DFT results

With DFT-r2SCAN, we obtain for Ti at the bcc Mo Σ5 (210)[001] symmetric tilt GB (lowest-energy site, one solute atom per 0.89 nm²) a shortest Ti-Mo distance from the solute of 2.73 Å, a QTAIM charge of the Ti solute of 1.23 e and a Voronoi volume of the Ti solute of 16.2 Å3.